Computed values

monoclinic NaSbTi₂O₆ (C2/m, #12) / DFT (r2SCAN) / volume per atom: 14.6 Å³/atom